Calculated properties

Task: estimate the hybrid DFT (HSE06) result for CrCu2O5 (C2/c).
Answer: volume 11.6 Å³/atom

Q: What does DFT (r2SCAN) give for TiCa3N3 (Cmcm)?
A: The volume is 16.5 Å³/atom.

Task: estimate the hybrid DFT (HSE06) result for Mn3PdF8 (R-3).
Answer: volume 12.2 Å³/atom

Q: What does DFT (r2SCAN) give for Pd5Si2F2 (I4/mmm)?
A: The volume is 14.9 Å³/atom.